Calculated properties

r²SCAN+rVV10 gives HgIn4Te3 [P2/c] a magnetic moment per atom of 0.0 μB per atom.
RPBE against the same mixture relaxed again gives Nb4MnAlSi2 [I4/mcm] (compare: mixture) a RPBE energy relative to the mixture of competing phases of 81 meV atom⁻¹.
HSE06+D3 predicts that ordered Cs2LiGa0.75Al0.25As2 [C2] has a cell volume per atom of 27 Å³ per atom.
r²SCAN+U gives Li2FeAlO4 [Pc] a formation enthalpy of -2.5 eV/atom.
r2SCAN gives Y15ThN16 [Im-3m] a B_0 of 171 GPa.
the study of doping limits (r²SCAN, against HSE06's band edges) gives AlSbO4 [I41md] a p-type pinning level E_pin − E_VBM of 1.31 eV and an upper limit of the Fermi level under n-type doping, measured down from the CBM of -0.01 eV.
r²SCAN+rVV10 predicts that the (11-20) surface of GaWO3(OH)3 [P63] has a surface energy of 0.8 J/m².
r²SCAN+U+rVV10 gives TiVO4(OH) [P21/c] a formation enthalpy of -2.4 eV/atom.
a learned potential, on slabs that it relaxed and DFT didn't gives MoO2 [I4/m] an average surface energy of the equilibrium crystal shape from slabs relaxed with a machine-learned potential rather than DFT of 1.24 J/m², a fractional contribution of the dominant facet family to the Wulff surface area, using MLFF-relaxed rather than DFT-relaxed slabs of 19 %, a Wulff shape flatness (MLIP-relaxed slabs, no DFT relaxation) of 1, an equilibrium morphology elongation (slabs optimised with an ML potential, not with DFT) of 1.32 and an ECS sphericity from MLFF-relaxed slabs without DFT relaxation of 0.95.
LDA predicts that the (021) surface of La5Sc [Cmcm] has a surface energy of 1.0 J/m².
r2SCAN gives U3Pt4 [R-3] a magnetic moment per atom of 1.1 μB per atom.
the study of a defect in DD-RSH-CAM (with r²SCAN+rVV10's lattice and size correction) predicts that a S vacancy defect in HgPtS2 [P21/c] has a depth of the defect donor level below the conduction band edge (DD-RSH-CAM functional) of 1.82 eV, an acceptor charge transition level (CTL) of the defect above E_V in DD-RSH-CAM of 1.70 eV and a DD-RSH-CAM depth of the deepest anion vacancy defect level, measured from the nearer of the VBM and CBM of 0.43 eV.